DFT results

Task: estimate the DFT-HSE06 result for ordered Zn$_{0.25}$Cd$_{0.5}$Hg$_{0.25}$S (P$\bar{4}$2m).
Answer: crystallographic density D$_x$ 5.333 g/cm3, average distance from each atom to its closest neighbor 2.438 Å, lattice constant a 5.779 Å, c 5.772 Å, average distance d$_{avg}$ from Cd to the 4 nearest atoms 2.542 Å and average distance d$_{avg}$ from Zn to the 4 nearest atoms 2.372 Å